ordered Ga₀.₅Al₀.₅Sb (P4̄m2, no. 115), substitutional Bi on the Al site, an ordered alloy | r2SCAN+rVV10 with HSE06 band edges | lowest stable defect charge state 0.00 e
amorphous Ga-Zn-O with Ga:Zn = 1:2, O atom (bonded to 1 Ga and 3 Zn; 2.36 Å from the defect) at an O vacancy holding one H (charge -1; as H on metal; the missing O was bonded to 1 Ga and 2 Zn; nearest metals Zn at 1.5 Å, Ga at 1.6 Å, Zn at 1.9 Å, Ga at 3.2 Å and Zn at 3.2 Å) | HSE06 on r2SCAN geometries (remark: such values missed their lab check; a learned potential made the glass; metals trap two of the electrons, and in HSE06 such forms are almost never as stable as charge +1) | ¹⁷O quadrupole coupling constant (C_Q) -3.74 MHz
bare w-ZnO(101̄0), Al atom (in CH3Al; bonded to C, and to 3 O of the surface) of the adsorbed product of the step AlMe2* → AlMe* + Me* (earlier: AlMe3 monomer dissociates at its bond to Me), at a coverage of 0.75/nm² | r2SCAN ΔSCF on r2SCAN+rVV10 geometries (remark: not checked against measurements; the product may have lower forms) | Al 2p3/2 BE shift from Al bound to 3 C in gas-phase TMA -0.93 eV | ΔBE_initial(Al 2p3/2) vs. Al bonded to 3 C in gas-phase AlMe3 0.53 eV | final-state part of the Al 2p3/2 CLS vs. Al bonded to 3 C in gas-phase trimethylaluminum -1.46 eV
the reaction Ru(C2H4)Cp(CO)2* → RuCp(CO)2* + C2H4* on Ru(0001) | harmonic transition-state theory on rev-vdW-DF2 (remark: this method missed its lab check on barriers; a ligand is bound by another atom than usual; an adsorbate's ring lies on the surface, and has nearly left its metal; the path may rise further; only an estimate, as no saddle converged) | log10 of the rate constant of the forward reaction in s⁻¹ at 200 °C 7.1 | log10 of the rate constant of the forward reaction in s⁻¹ at 300 °C 8.0 | log10 of the rate constant of the forward reaction in s⁻¹ at 400 °C 8.6
amorphous In-Zn oxide (In:Zn = 1:5), Zn atom (bonded to 4 O; 3.86 Å from the defect) at interstitial H (charge -1; as a hydroxyl; nearest metals Zn at 2.4 Å, Zn at 2.4 Å, Zn at 2.5 Å, Zn at 2.6 Å and Zn at 2.6 Å) | r2SCAN meta-GGA (remark: not checked against measurements; a learned potential made the glass; it may ionize in a larger cell; metals trap two of the electrons, and in HSE06 such forms are almost never as stable as charge +1; includes a lasting rearrangement of the glass; without the cell's charged background, about 0.2 eV higher per unit of positive charge; with the core hole its sign may differ) | initial-state Zn 1s core-level shift (CLS) from the mean Zn binding energy in the defect-free film -0.34 eV | defect-induced initial-state shift in the Zn 1s binding energy of the same atom -0.11 eV
Zr₄Al₃ (P6/mmm), N-vacancy pair (Nᵢ–Vac_Al) | r2SCAN + defect scattering theory (remark: not checked against measurements) | orientationally averaged specific residual resistivity (dilute limit) 44.4 μΩ cm per at.% | a-axis residual resistivity per atomic percent in the dilute limit 60.0 μΩ cm per at.% | c-axis residual resistivity per atomic percent in the dilute limit 13.2 μΩ cm per at.%
amorphous multicomponent oxide with In, Ga and Zn cations in a mole ratio of 5:1:3, In atom (neighbours O at 2.04, 2.09, 2.10, 2.15 and 2.15 Å; nearest metal In at 3.08 Å; 2.69 Å from the defect) at an O vacancy with one H 2.3 Å away (charge 0; as H on metal; the missing O was bonded to 3 In and 1 Zn; the metals nearest to the vacant site are In at 1.9 Å, In at 2.0 Å, In at 2.7 Å, Zn at 2.7 Å and In at 3.4 Å) | HSE06 on r2SCAN geometries (remark: not checked against measurements; a learned potential made the glass; the structure isn't a minimum in HSE06; this method's Ga and In couplings were 30 to 70% too small in two measured radicals; the isotropic part lacks core polarization; this form is never the stable one in HSE06) | isotropic part of the ¹¹⁵In hyperfine tensor -27.4 MHz | principal ¹¹⁵In hyperfine coupling constant of least magnitude -23.8 MHz | ¹¹⁵In HFCC (intermediate-magnitude principal component) -28.8 MHz | principal value of A(¹¹⁵In) with the largest magnitude -29.7 MHz
a single Ga adatom on monolayer 1T-SnS2 | r2SCAN+rVV10 (remark: this method missed its lab check on metal adatoms; may depend on the cell and k-mesh) | adsorption energy relative to the free atom (negative = bound) -2.329 eV
β-Si3N4(0001) with 6.0 NH2 and 6.0 NH per nm², C atom (in C4H12HfN2; bonded to 3 H and N; one of 4 alike) of the adsorbed product of the step N-H* + N-Hf(NMe2)3* → (N)2Hf(NMe2)2* + HNMe2 (earlier: Hf(NMe2)4 binds at N-H and loses NMe2 as HNMe2), coverage 0.67 per nm² | HSE06 ΔSCF on r2SCAN+rVV10 geometries (remark: not checked against measurements; the product may have lower forms) | carbon 1s core-electron binding-energy shift relative to C bonded to 3 H and N in gaseous Hf(NMe2)4, averaged over 8 such atoms -1.17 eV
gaseous HO2, name: hydroperoxyl radical | G0W0@ωB97X-D3(BJ)//ωB97X-D3(BJ) (remark: not checked against measurements) | vertical ionization energy from occupied level 1 (counted from the HOMO, degenerate levels as one) 11.6 eV | vertical ionization energy from occupied level 2 (counted from the HOMO, degenerate levels as one) 12.2 eV | vertical ionization energy from occupied level 3 (counted from the HOMO, degenerate levels as one) 15.3 eV | vertical ionization energy from occupied level 4 (counted from the HOMO, degenerate levels as one) 16.9 eV | vertical ionization energy from occupied level 5 (counted from the HOMO, degenerate levels as one) 17.5 eV | vertical ionization energy from occupied level 6 (counted from the HOMO, degenerate levels as one) 19.3 eV
theta-Al2O3 (C2/m), Si on Al's site next to Si on Al's site, charge -1, spin 1/2, on the Al site with 4 O at a mean 1.77 Å and the Al site with 6 O at a mean 1.93 Å, about Cs symmetry, nucleus: O with 1 Si at 1.70 Å and 2 Al at 1.82 to 1.88 Å, 1.7 Å from the atom with the most spin, mean of 2 alike | r2SCAN on HSE06 geometries (remark: this charge is never the stable one; in a test radical the isotropic part was over 25% off the all-electron value) | ¹⁷O A_iso -101 MHz | ¹⁷O anisotropic HFCC A_aniso (A∥ = A_iso + 2A_aniso) -12.1 MHz
the reaction Al(C2H5)3(g) + 1/3 [CuCl]3(g) → Cu(s) + Al(C2H5)2Cl(g) + 1/2 C2H4(g) + 1/2 C2H6(g) | CCSD(T) with measured sublimation enthalpies | 298 K reaction enthalpy -1.08 eV
product-complex minimum on the gas-phase potential energy surface for the protolysis Ir(CH₃O)F₅ + CH₃OH → Ir(CH₃O)₂F₄ + HF, quartet state | ωB97X-D3(BJ) | r_H–F (bond formed during the reaction) 0.94 Å | Mayer bond order of the H–F bond formed in the reaction 0.92
TiAl (P4/mmm), Br in an interstitial position (Brᵢ), minimum-energy Br site, neighbors: 2 Al and 4 Ti, with Al dislodged from host lattice sites | r2SCAN meta-GGA (remark: run without spin, though r2SCAN would give the crystal moments) | Br vibrational energy ħω (lowest of three modes, frozen host lattice) 29 meV | Br LVM energy (middle of 3 modes, fixed host) 29 meV | vibrational quantum hν of Br in a rigid host (stiffest of three modes) 34 meV
C (Fd-3m), Ge on C's site next to Mg on C's site, charge -1, spin 1/2, about Cs symmetry, nucleus: C with 4 C at 1.55 to 1.58 Å, 2.56 Å from the atom with the most spin, mean of 2 alike | DD-PBE0 on HSE06 geometries | ¹³C Fermi contact term a 19.1 MHz | ¹³C anisotropic hyperfine parameter b (A∥ = a + 2b) 1.39 MHz | site spin magnetisation (Voronoi-cell integration) 0.012 electrons
amorphous In-Zn-O with In:Zn = 1:3, Zn atom (bonded to 4 O; 3.95 Å from the defect) at an O vacancy holding one H (charge +1; as H on metal; the missing O was bonded to 3 In and 1 Zn; nearest metals In at 2.0 Å, In at 2.3 Å, Zn at 2.6 Å, In at 2.7 Å and In at 3.6 Å) | r2SCAN meta-GGA (remark: such values missed their lab check; a learned potential made the glass) | QCC C_Q for Zn-67 26.3 MHz | quadrupolar asymmetry 0.47